{"formula": "Gd2Sn2O7", "sg": "Fd-3m", "xc": "HSE06", "formation energy [eV per atom]": -2.62}
{"formula": "MgCoGe2", "sg": "#63", "xc": "r2SCAN", "formation energy [eV per atom]": -0.12}
{"formula": "Mo5Be2B4", "sg": "#65", "xc": "r2SCAN", "formation energy [eV per atom]": -0.44}
{"formula": "CaIn2O4", "sg": "Fd-3m", "xc": "r2SCAN", "formation energy [eV per atom]": -2.25}
{"formula": "NaLuTi2O6", "sg": "#31", "xc": "r2SCAN", "formation energy [eV per atom]": -3.30}
{"formula": "Sr10Bi4O3", "sg": "I4/mmm", "xc": "r2SCAN", "formation energy [eV per atom]": -1.68}
{"formula": "Tb3Fe5O12 garnet", "xc": "r2SCAN+U", "formation energy [eV per atom]": -2.60}
{"formula": "Ni5GaAl2", "sg": "I4/mmm", "xc": "r2SCAN", "formation energy [eV per atom]": -0.45}
{"formula": "BaCr2O4", "sg": "#59", "xc": "HSE06", "formation energy [eV per atom]": -2.53}
{"formula": "MgHgSeS", "sg": "P3m1", "xc": "r2SCAN+rVV10", "formation energy [eV per atom]": -0.88}
{"formula": "Ca3Fe2Si4O14", "sg": "#14", "xc": "r2SCAN+U", "formation energy [eV per atom]": -2.88}
{"formula": "Au4ZnIn2Sn3", "sg": "#156", "xc": "r2SCAN", "formation energy [eV per atom]": -0.11}
{"formula": "Cu8Ga7SbO16", "sg": "#1", "xc": "r2SCAN", "formation energy [eV per atom]": -1.26}
{"formula": "V4Pd5", "sg": "#71", "xc": "r2SCAN", "formation energy [eV per atom]": -0.26}
{"formula": "MnAl3", "sg": "#2", "case": "spin polarization neglected", "xc": "r2SCAN", "formation energy [eV per atom]": -0.05, "measured": "MnAl3 (phase not stated): formation enthalpy = -15.3 kcal/mol (298 K)"}
{"formula": "Pb2TeCl2", "sg": "#62", "xc": "r2SCAN+rVV10", "formation energy [eV per atom]": -0.98}
{"formula": "TaMoB3", "sg": "#63", "xc": "r2SCAN", "formation energy [eV per atom]": -0.64}
{"formula": "Sb2S3", "sg": "#14", "xc": "r2SCAN+rVV10", "formation energy [eV per atom]": -0.29, "measured": "Sb2S3 (amorphous, orange): formation enthalpy = -36 kcal/mol, or -0.312 eV/atom (298 K)"}
{"formula": "6H-SrIrO3", "sg": "C2/c", "xc": "r2SCAN", "formation energy [eV per atom]": -1.81}
{"formula": "GdCu2Zn", "sg": "P63/mmc", "xc": "r2SCAN", "formation energy [eV per atom]": -0.24}
{"formula": "L12 Mn3Sb", "xc": "r2SCAN", "formation energy [eV per atom]": -0.08}
{"formula": "Sc2Mn3Si", "sg": "#194", "case": "spin polarization neglected", "xc": "r2SCAN", "formation energy [eV per atom]": -0.17}
{"formula": "Cu2GeTeS2", "sg": "#44", "xc": "r2SCAN", "formation energy [eV per atom]": -0.30}
{"formula": "PbZrO3", "sg": "#38", "xc": "r2SCAN", "formation energy [eV per atom]": -2.70}